crystal	space group	system	method	remark	work function [eV]	observed
TiSbSe4	-	neutral V_Sb in a sheet, supercell size: 36 atoms	r²SCAN	-	5.77	-
(100) ScPt2Si2 surface	P4/nmm	d_slab = 9.7 Å	HSE	-	4.56	-
(110) Au2AgZn surface	P4/mmm	d_slab = 4.2 Å	r²SCAN	doubtful	4.59	-
(101) Hf3Zn2 surface	P4/mmm	d_slab = 12.7 Å	r²SCAN	-	4.03	-
(001) Y5Bi4S surface	I4/m	d_slab = 6.1 Å	MVS	-	3.53	-
LaPdPb	P-62m	(10-10) surface, 6.7 Å film	GGA-PBEsol	-	2.97	-
NiTe	R3m	(11-20) surface, 5.2 Å film	GGA-PBEsol	-	4.56	-
(101) MoRh5Ga4 surface	P4/mmm	d_slab = 11.3 Å	GGA-PBEsol	-	4.11	-
(100) NbSn2 surface	I4/mmm	d_slab = 9.1 Å	r²SCAN	-	4.39	-
YCo2BGe	-	(100) film, about 7 Å thick (on the ordered crystal's own axes)	HSE12	-	3.82	-
(010) MgRh2Zn3 surface	P21/m	d_slab = 6.0 Å	AM05	-	3.94	-
(11-20) FeCo5Pd2 surface	P3m1	d_slab = 6.4 Å	GGA-PBEsol	-	4.59	-
(11-20) AuBi2Te surface	R-3m	d_slab = 4.2 Å	SOGGA	-	3.77	-
Cr	Im-3m	(311) surface, 3.8 Å film	MS1	doubtful	3.93	Cr (Im-3m): work function = 4.6 eV (average value)
(001) ZrTa8Nb2 surface	C2/m	d_slab = 7.1 Å	GGA-PBEsol	-	3.94	-
Sb4Se3Te3	-	Pb_Sb (site 2 of 4) in a sheet, 1 of 8 replaced	TPSS	doubtful	5.34	-